With RPBE, we obtain for Si adatom on bare TiN(111), Ti-terminated (remark: not checked against measurements; the program warned about an electronic state; the slab's magnetism may be an artefact) an adatom binding energy relative to the free atom (negative = bound) of -4.743 eV.

With RPBE, we obtain for Ni adatom on Ni(111), 1.5% biaxial compression (remark: the same calculation in r2SCAN+rVV10 missed its lab check on metal adatoms) an adatom binding energy relative to the free atom (negative = bound) of -3.116 eV.

With RPBE, we obtain for a lone carbon adatom on otherwise adsorbate-free β-Mo$_{2}$N(001) (remark: not checked against measurements) an adatom binding energy relative to the free atom (negative = bound) of -7.564 eV.

With r2SCAN+rVV10, we obtain for a single Cu adatom on one layer of pseudomorphic Mo on Ta(110) (remark: this method missed its lab check on metal adatoms; the added element's arrangement is assumed) an adatom binding energy relative to the free atom (negative = bound) of -3.607 eV.

With r2SCAN+rVV10, we obtain for a single Pd adatom on 1 ML pseudomorphic Pd/Mo(110) (remark: this method missed its lab check on metal adatoms; the added element's arrangement is assumed) an adatom binding energy relative to the free atom (negative = bound) of -3.364 eV.

Calculations on a single Mo adatom on one layer of pseudomorphic Ru on Rh(111) with r2SCAN+rVV10 (remark: this method missed its lab check on metal adatoms; the slab's magnetism may be an artefact; the added element's arrangement is assumed) yield an adatom binding energy relative to the free atom (negative = bound) of -5.468 eV.

Calculations on a single molybdenum adatom on copper (111) subjected to 1.5% in-plane biaxial compression with DFT (PBEsol) (remark: the same calculation in r2SCAN+rVV10 missed its lab check on metal adatoms) yield an adatom binding energy relative to the free atom (negative = bound) of -2.854 eV.

Calculations on a single adatom of Ru on a one-layer-thick WSe$_{2}$ sheet with DFT (PBEsol) (remark: the same calculation in r2SCAN+rVV10 missed its lab check on metal adatoms) yield an adatom binding energy relative to the free atom (negative = bound) of -3.075 eV.

With DFT (PBEsol), we obtain for one adsorbed Ta atom on an Ir(111) substrate (remark: the same calculation in r2SCAN+rVV10 missed its lab check on metal adatoms) an adatom binding energy relative to the free atom (negative = bound) of -8.807 eV.

Calculations on a single Cu adatom on Co(0001) with 0.25 ML Ni substituted into the top layer with RPBE (remark: the same calculation in r2SCAN+rVV10 missed its lab check on metal adatoms; the added element's arrangement is assumed) yield an adatom binding energy relative to the free atom (negative = bound) of -2.496 eV.

Calculations on a single Si adatom on Si(111), with one H on each top Si atom with DFT (PBEsol) (remark: not checked against measurements; it has partly or wholly broken a bond of the surface) yield an adatom binding energy relative to the free atom (negative = bound) of -2.791 eV.

With r2SCAN+rVV10, we obtain for a single Mo adatom on W(110) with 0.25 ML Mn substituted into the top layer (remark: this method missed its lab check on metal adatoms; the added element's arrangement is assumed) an adatom binding energy relative to the free atom (negative = bound) of -5.082 eV.

With RPBE, we obtain for a lone Ru adatom on an Sb-doped Ru(0001) surface (1/4 of top-layer sites substituted) (remark: the same calculation in r2SCAN+rVV10 missed its lab check on metal adatoms; functionals disagree on its spin; the added element's arrangement is assumed) an adatom binding energy relative to the free atom (negative = bound) of -4.101 eV.

Calculations on a single Ti adatom on monolayer 1T-HfS2 with DFT (PBEsol) (remark: the same calculation in r2SCAN+rVV10 missed its lab check on metal adatoms) yield an adatom binding energy relative to the free atom (negative = bound) of -5.333 eV.

Calculations on a lone aluminum adatom on Al(110) with RPBE (remark: the same calculation in r2SCAN+rVV10 missed its lab check on metal adatoms) yield an adatom binding energy relative to the free atom (negative = bound) of -3.220 eV.

Calculations on a single Mg adatom on bare α-quartz SiO2(0001), closed by siloxane bridges with rev-vdW-DF2 (remark: the same calculation in r2SCAN+rVV10 missed its lab check on metal adatoms) yield an adatom binding energy relative to the free atom (negative = bound) of -0.123 eV.

With r2SCAN+rVV10, we obtain for one adsorbed Cl atom on an Ag(111) substrate (remark: not checked against measurements) an adatom binding energy relative to the free atom (negative = bound) of -3.285 eV.

Calculations on a single adatom of Pb on a one-layer-thick MoS$_{2}$ sheet with r2SCAN+rVV10 (remark: this method missed its lab check on metal adatoms) yield an adatom binding energy relative to the free atom (negative = bound) of -1.110 eV.

Calculations on one adsorbed Co atom on an Nb(110) substrate with RPBE (remark: the same calculation in r2SCAN+rVV10 missed its lab check on metal adatoms; functionals disagree on its spin) yield an adatom binding energy relative to the free atom (negative = bound) of -3.893 eV.

With DFT (PBEsol), we obtain for an isolated In adatom on the bare InP(110) surface (remark: the same calculation in r2SCAN+rVV10 missed its lab check on metal adatoms) an adatom binding energy relative to the free atom (negative = bound) of -2.129 eV.

Calculations on a single Mo adatom on Pd(100) with DFT (PBEsol) (remark: the same calculation in r2SCAN+rVV10 missed its lab check on metal adatoms; the adatom is metastable, as it's lower once it enters or rearranges the surface; functionals disagree on its spin) yield an adatom binding energy relative to the free atom (negative = bound) of -5.866 eV.

With RPBE, we obtain for a single Co adatom on bare tetragonal W2N(001), of the β-Mo2N type (remark: the same calculation in r2SCAN+rVV10 missed its lab check on metal adatoms; the adatom is metastable, as it's lower once it enters or rearranges the surface; the surface is metastable, as it has a lower form) an adatom binding energy relative to the free atom (negative = bound) of -3.621 eV.

Calculations on an isolated Au adatom on graphene with rev-vdW-DF2 (remark: the same calculation in r2SCAN+rVV10 missed its lab check on metal adatoms) yield an adatom binding energy relative to the free atom (negative = bound) of -0.384 eV.

With r2SCAN+rVV10, we obtain for Ag/θ-TaN(0001) (single adatom, clean Ta-terminated surface) (remark: this method missed its lab check on metal adatoms; the program warned about an electronic state; the slab's magnetism may be an artefact) an adatom binding energy relative to the free atom (negative = bound) of -3.477 eV.